In4NAs2Sb (space group Pmm2) by r²SCAN -> a-axis lattice constant 4.205 angstrom, lattice constant b 4.225 angstrom, c-axis lattice parameter 11.76 angstrom
Cu2AlGaO4 (space group P-3m1), point defect Zn_Cu, 1 out of 8 by PBE -> a-axis lattice constant 2.953 angstrom, c-axis lattice parameter 11.56 angstrom, avg. dopant–NN distance (2 neighbors) 1.971 angstrom, per-atom volume change ΔV/V0 1.119 %
InGa2AlO6 (space group R3), point defect Sn_In, 1 out of 4 by PBEsol -> a-axis lattice constant 5.086 angstrom, c-axis lattice parameter 13.62 angstrom, avg. dopant–NN distance (6 neighbors) 2.169 angstrom, per-atom volume change ΔV/V0 0.921 %
Co2PtAl (space group I4/mmm) by PBEsol -> a-axis lattice constant 3.635 angstrom, c-axis lattice parameter 7.431 angstrom, mass density 11.50 g/cm^3, ⟨dNN⟩ 2.570 angstrom, minimum nearest-neighbour distance 2.570 angstrom
LiBiI4 (space group Imma) by PBE -> a-axis lattice constant 8.724 angstrom, lattice constant b 8.964 angstrom, c-axis lattice parameter 12.55 angstrom, mass density 4.895 g/cm^3, ⟨dNN⟩ 3.061 angstrom, minimum nearest-neighbour distance 3.000 angstrom
YZn5 (space group P6/mmm), point defect Lu_Y, doped with 16.7% lutetium by PBE -> a-axis lattice constant 5.307 angstrom, c-axis lattice parameter 4.204 angstrom, avg. dopant–NN distance (18 neighbors) 3.268 angstrom, per-atom volume change ΔV/V0 -0.401 %
Ge5SiN8 (space group R-3m), point defect O_N (next to 4 Ge), 1 out of 16 by PBE -> a-axis lattice constant 5.850 angstrom, c-axis lattice parameter 14.29 angstrom, avg. dopant–NN distance (4 neighbors) 2.050 angstrom, per-atom volume change ΔV/V0 1.522 %
D023 ZrAl3 (space group I4/mmm), point defect Hg_Al (site 3 of 3), doped with 4.17% mercury by r²SCAN -> a-axis lattice constant 4.020 angstrom, c-axis lattice parameter 17.24 angstrom, avg. dopant–NN distance (12 neighbors) 2.950 angstrom, per-atom volume change ΔV/V0 1.248 %
NaNCO (space group R3m) by LDA -> a-axis lattice constant 3.462 angstrom, c-axis lattice parameter 14.95 angstrom, mass density 2.086 g/cm^3, ⟨dNN⟩ 1.488 angstrom, minimum nearest-neighbour distance 1.183 angstrom [measured: a = 3.576, c = 15.1 Å, density = 1.937 g/cm³ (F5_1 type)]
inverse spinel MgGa2O4 (space group Imma) by r²SCAN -> a-axis lattice constant 5.815 angstrom, lattice constant b 5.898 angstrom, c-axis lattice parameter 8.241 angstrom
Cd2SSe (space group R-3m) by PBEsol -> a-axis lattice constant 3.890 angstrom, c-axis lattice parameter 19.11 angstrom
B1 InN by PBEsol -> a-axis lattice constant 4.640 angstrom, mass density 8.563 g/cm^3, ⟨dNN⟩ 2.320 angstrom, mean In–neighbor distance (6 nearest neighbors) 2.320 angstrom [measured: InN (wurtzite, P63mc): density = 6.88 g/cm³ (300 K)]